First-principles data

Compound & Symmetry & Functional & Heat of formation [eV atom⁻¹] & observed \\
\hline
YMgAl$_2$ & P4/mmm & DFT (r2SCAN) & -0.36 & - \\
RbNiPO$_4$ & R$\bar{3}$ & r²SCAN+U & -2.21 & - \\
AgPbRhF$_6$ & P4$_2$nm & DFT (r2SCAN) & -1.91 & - \\
PrNiSb2 & P4/nmm & DFT (r2SCAN) & -0.81 & - \\
Li3Y3HfS8 & R-3m & DFT (r2SCAN) & -2.06 & - \\
CoRhIO$_6$ & P$\bar{3}$1c & DFT (r2SCAN) & -0.67 & - \\
HfNi5As & P4/mmm & DFT (r2SCAN) & -0.35 & - \\
V6O13 & C2/m & r²SCAN+U & -2.40 & formation enthalpy -4455 kJ/mol, or -2.4302 eV/atom \\